Calculated properties

gas-phase dissociative electron attachment e⁻ + EtCHO → CH2CHO⁻ + CH3, parent molecule: propanal by r2SCAN-D4//ωB97X-D3(BJ) (remark: not checked against measurements) → 0 K thermochemical limit for the reaction 1.46 eV
Ni-doped stepped Rh(211) (one dopant atom on the Rh site 0.7 Å below the surface) by rev-vdW-DF2 (remark: this method missed its lab check on pure metals) → E$_{sub}$ (Ni replacing Rh, vs. solid Rh and FM solid Ni) 0.04 eV, E$_{segr}$ from a like site at 4.5 Å depth to this site (negative if exothermic) -0.18 eV
gaseous TaClBr2⁻, quartet, anion of: dibromochlorotantalum by ωB97X-D3(BJ) → harmonic normal-mode frequency no. 1 of 6 counted from the lowest 32 cm-1, harmonic normal-mode frequency no. 2 of 6 counted from the lowest 46 cm-1, harmonic normal-mode frequency no. 3 of 6 counted from the lowest 62 cm-1, harmonic normal-mode frequency no. 4 of 6 counted from the lowest 212 cm-1, harmonic normal-mode frequency no. 5 of 6 counted from the lowest 240 cm-1, harmonic normal-mode frequency no. 6 of 6 counted from the lowest 331 cm-1
bond-breaking step that turns adsorbed IrF$_{3}$ into adsorbed IrF$_{2}$ plus fluorine adatom on Al/Ir-terminated IrAl(110) by RPBE//rev-vdW-DF2 (remark: further bonds break past the saddle) → barrier height from the adsorbed reactant to the transition state 0.46 eV
SiO$_{2}$(101) (α-cristobalite, single SiOH: 4.9 nm⁻²), In atom (in CH4InO; bonded to O and C, and to 2 O of the surface) of the adsorbed product of the step O-InMe2* + H2O → O-InMe(OH)* + CH4 (earlier: InMe3 binds at O-H and loses Me as CH4), coverage 0.61 × 10¹⁴ cm⁻² by HSE06 ΔSCF on r2SCAN+rVV10 geometries (remark: not checked against measurements; the product may have lower forms) → In 3d5/2 CLS w.r.t. In bound to 3 C in gaseous Me3In 0.65 eV
gas-phase reaction WCl5 + HOSiH2OSiH2OH → W(OSiH2OSiH2OH)Cl4 + HCl, second reactant: a molecular model of a pair of neighbouring silanols; surface modeled: silica by PW6B95-D3(BJ)//ωB97X-D3(BJ) (remark: not checked against measurements; a proton relay through the neighboring OH wasn't searched, and can be far lower; strong spin-orbit coupling is left out) → enthalpic barrier at 298 K from infinitely separated reactants along the doublet reaction path -20.4 kJ/mol
the transition state of the gas-phase reaction C6H5NH2 + SiH(OSiH3)3 → H2 + Si(OSiH3)3(NHC6H5), singlet path; second reactant: a molecular model of a hydride; surface modeled: silica by ωB97X-D3(BJ) → imag. freq. (abs. value) 839 cm-1, Hirshfeld partial charge summed over the first reactant's atoms 0.33 e
bare copper(111) versus amorphous SiO$_{2}$, OH coverage 4.1 nm⁻², initial uptake of AlCl3 after the inhibitor (dimethylamino)trimethylsilane (100 Pa; a full layer wherever it stays), precursor partial pressure 10 Pa by transition-state theory on optB88-vdW//r2SCAN+rVV10 (no better than guessing on published processes) (remark: r2SCAN+rVV10 missed its lab check on sticking probabilities; first steps on ideal surfaces, not a film's selectivity; one patch of a glass that a learned potential made; the limits are for a further step that takes 1 s or no time; the reference surface relaxed to a lower form; the slab has a lower form; this approach missed its lab check on selectivity; uptake on Cu(111) may be too high; uptake on SiO2 may be too high) → minimum log10 ratio of the uptake rate on Cu(111) to that on SiO$_{2}$ at 150 °C 4.5, minimum log10 ratio of the uptake rate on Cu(111) to that on SiO$_{2}$ at 250 °C 1.6, upper bound for the uptake rate on Cu(111) relative to that on SiO$_{2}$, as log10, at 150 °C 8.3, upper bound for the uptake rate on Cu(111) relative to that on SiO$_{2}$, as log10, at 250 °C 7.7
otherwise clean GaN(11-20) surface, reaction NH3(g) + C2H5* → NH2* + C2H6(g) (exchange with a surface group; the molecule's H atom bonds to the surface group's C atom, and the rest of the molecule stays on the surface) at a surface Ga atom, co-adsorbed H on an adjacent N, slab supercell with 1.14 nm² surface area per side by transition-state theory on rev-vdW-DF2//r2SCAN+rVV10 (remark: not checked against measurements) → log10(rate/s⁻¹) per free site from the gas at 1 Torr, 700 °C -0.1, log10(rate/s⁻¹) per free site from the gas at 1 Torr, 900 °C 0.3, log10(rate/s⁻¹) per free site from the gas at 1 Torr, 1100 °C 0.7, lg(k/s⁻¹), adsorbed state → TS, at 700 °C 4.2, lg(k/s⁻¹), adsorbed state → TS, at 900 °C 5.7, lg(k/s⁻¹), adsorbed state → TS, at 1100 °C 6.7
Si-terminated C40 TaSi$_{2}$(10-11) with a flat, clean surface, terminated with the top layer 0.50 Å above the next (Si/Ta) layer, (1×1) surface cell by PBEsol + spin-orbit coupling + Boltzmann transport (remark: the same calculation in r2SCAN missed its lab check on pure metals) → degree of diffuse electron scattering, 1 - p (0 when purely specular) 0.595, surface-scattering contribution to the resistivity–thickness product per surface, thick-film limit, averaged over current directions 24.03 μΩ cm nm, surface-scattering contribution to the resistivity–thickness product per surface, thick-film limit, current along [1-210] 16.37 μΩ cm nm, surface-scattering contribution to the resistivity–thickness product per surface, thick-film limit, current along [10-1-2] 31.70 μΩ cm nm, drift-momentum loss fraction 1 − p on electron scattering, as calculated before relaxation (specular = 0) 0.581, dρ/d(1/t) per surface in the thick-film limit for specularity parameter p = 0 40.36 μΩ cm nm
the gas-phase reaction Fe(C2H4)(CO)4 → Fe(CO)4 + C2H4 by ωB97M-V//PBE0-D3(BJ) (remark: this method missed its lab check; unsure, as CCSD(T) disagrees; a ground state's spin is unsure) → enthalpy of bond dissociation at 298 K 112.8 kJ/mol, Gibbs free energy of reaction at 298 K and 1 bar 56 kJ/mol, Gibbs free energy of reaction at 500 K and 1 bar 17 kJ/mol, Gibbs free energy of reaction at 700 K and 1 bar -21 kJ/mol
one Mo atom on free-standing monolayer h-BN with a four-atom hole (one B and its three neighbours) by r2SCAN+rVV10 (remark: this method missed its lab check) → −ΔE$_{ads}$ at the most stable site, relative to the free atom 2.63 eV, energy change on moving one Mo atom from the bulk to its most stable site 3.36 eV, energy change from an adatom on the pristine sheet to the most stable site -2.38 eV